a 3-atom Au cluster on hydroxylated monoclinic HfO2(-111), with 2.3 terminal OH and 2.3 bridging OH per nm², lowest flat-lying form by r2SCAN+rVV10 → shortest intracluster Au–Au distance 2.52 Å, shortest distance to a surface O atom 2.18 Å, cluster net charge from Bader analysis -0.11 e, cluster net spin magnetic moment from Hirshfeld analysis 0.8 Bohr magnetons, binding energy of the cluster to the surface, relative to the free cluster in the same frozen geometry (positive if bound) 3.15 eV